GGA-PBEsol predicts that the type A step edge (close-packed, square-microfaceted) on the nitrogen-terminated (111) face of TiN (space group Fm3̄m) (vicinal (223), terrace width = 12.0 Å, step height = 1 layer, unreconstructed, minimum-energy edge termination (PBEsol, midpoint μ), CN_min = 3 (N), N deficit vs bulk + terraces = 0.33 atoms/period) (remark: such dipoles came out smaller than the few measured ones) has a step dipole per period along the edge (positive values lower the work function) of 0.999 D.